* RbMg6(BF4)F12 (P-1): DFT-r2SCAN Wulff shape elongation 1.01, equilibrium crystal shape (ECS) flatness 4.02, fraction of the Wulff shape covered by the predominant {hkl} family 68 %, average surface energy γ_avg of the Wulff particle 0.31 J/m2, energy of formation for a particle 5 nanometres in size -3.612 eV per atom, degree of sphericity of the equilibrium crystal habit 0.65
* Mo2O3 (R-3c): r²SCAN+U Wulff shape elongation 1, equilibrium crystal shape (ECS) flatness 1.12, fraction of the Wulff shape covered by the predominant {hkl} family 54 %, average surface energy γ_avg of the Wulff particle 1.62 J/m2, energy of formation for a particle 5 nanometres in size -1.766 eV per atom, degree of sphericity of the equilibrium crystal habit 0.91
* In2Si3TeZr2 (Pmmn): r²SCAN+rVV10 Wulff shape elongation 1.07, equilibrium crystal shape (ECS) flatness 4.73, fraction of the Wulff shape covered by the predominant {hkl} family 72 %, average surface energy γ_avg of the Wulff particle 0.53 J/m2, energy of formation for a particle 5 nanometres in size -0.456 eV per atom, degree of sphericity of the equilibrium crystal habit 0.62
* AlB2-type ScB2 (P6/mmm): DFT-r2SCAN Wulff shape elongation 1.03, equilibrium crystal shape (ECS) flatness 1, average surface energy γ_avg of the Wulff particle 2.53 J/m2, energy of formation for a particle 5 nanometres in size -0.702 eV per atom, degree of sphericity of the equilibrium crystal habit 0.92
* GeSb4Se4 (P-3m1): r²SCAN+D4 Wulff shape elongation 1, equilibrium crystal shape (ECS) flatness 2.74, fraction of the Wulff shape covered by the predominant {hkl} family 58 %, average surface energy γ_avg of the Wulff particle 0.28 J/m2, energy of formation for a particle 5 nanometres in size -0.097 eV per atom
* Ru3W (P-6m2): DFT-r2SCAN Wulff shape elongation 1, equilibrium crystal shape (ECS) flatness 1.12, fraction of the Wulff shape covered by the predominant {hkl} family 33 %, average surface energy γ_avg of the Wulff particle 2.88 J/m2, energy of formation for a particle 5 nanometres in size 0.405 eV per atom, degree of sphericity of the equilibrium crystal habit 0.94
* MnRbTe3Y (Cmcm): r²SCAN+rVV10 Wulff shape elongation 1.07, equilibrium crystal shape (ECS) flatness 1.66, fraction of the Wulff shape covered by the predominant {hkl} family 35 %, average surface energy γ_avg of the Wulff particle 0.42 J/m2, energy of formation for a particle 5 nanometres in size -1.188 eV per atom, degree of sphericity of the equilibrium crystal habit 0.87
* CaBi2O5 (Pbca): DFT-r2SCAN (remark: with most of the surface rearranged) Wulff shape elongation 1.07, equilibrium crystal shape (ECS) flatness 1.08, fraction of the Wulff shape covered by the predominant {hkl} family 27 %, average surface energy γ_avg of the Wulff particle 0.76 J/m2, energy of formation for a particle 5 nanometres in size -1.580 eV per atom, degree of sphericity of the equilibrium crystal habit 0.95
* beta-O7Si2Y2: r²SCAN+rVV10 Wulff shape elongation 1.1, equilibrium crystal shape (ECS) flatness 1.1, fraction of the Wulff shape covered by the predominant {hkl} family 37 %, average surface energy γ_avg of the Wulff particle 1.39 J/m2, energy of formation for a particle 5 nanometres in size -3.404 eV per atom, degree of sphericity of the equilibrium crystal habit 0.92
* N15Y13 (P4/nmm): DFT-r2SCAN Wulff shape elongation 1, fraction of the Wulff shape covered by the predominant {hkl} family 98 %
* BaSrTi2O6 (P4/mmm): DFT-r2SCAN (remark: with most of the surface rearranged) Wulff shape elongation 1.09, equilibrium crystal shape (ECS) flatness 1, fraction of the Wulff shape covered by the predominant {hkl} family 66 %, average surface energy γ_avg of the Wulff particle 1.11 J/m2, energy of formation for a particle 5 nanometres in size -3.317 eV per atom, degree of sphericity of the equilibrium crystal habit 0.95
* CsC6 (R-3m): DFT-r2SCAN Wulff shape elongation 1, fraction of the Wulff shape covered by the predominant {hkl} family 86 %, average surface energy γ_avg of the Wulff particle 0.26 J/m2